Task: estimate the r2SCAN+U result for BaNiF4 (Cmc2_1).
Answer: enthalpy of formation -3.3 eV/atom

Task: estimate the r2SCAN+rVV10 result for Cd11Zn4NbTe16 (Fmm2).
Answer: enthalpy of formation -0.4 eV/atom

Q: What does r2SCAN+rVV10 give for N4Te6 (F-43m) (ISPIN = 1)?
A: The enthalpy of formation is 0.9 eV/atom.

Task: estimate the HSEsol result for Mg8Cd15BeSe16S8 (P1).
Answer: enthalpy of formation -1.0 eV/atom

Task: estimate the r2SCAN meta-GGA result for CaPd2Sb (Pnma).
Answer: enthalpy of formation -0.8 eV/atom

In experiments on Mo9O26 (phase not stated), the formation enthalpy is -6531 kJ/mol.
Q: What does r2SCAN meta-GGA give for Mo9O26 (P2/c)?
A: The enthalpy of formation is -2.1 eV/atom.

Q: What does r2SCAN meta-GGA give for PrRu4Sb12 (Im-3)?
A: The enthalpy of formation is -0.4 eV/atom.

Task: estimate the r2SCAN+rVV10 result for ordered CdTe0.5S0.5 (Cm).
Answer: enthalpy of formation -0.6 eV/atom